Simulation summary

formula  case  functional  shortest interfacial O-Al bond, adsorbate O to substrate Al [angstrom]
iPrOH adsorbed on bare NiAl(110)  coverage 1.08 per nm², intact  vdW-DF2  2.05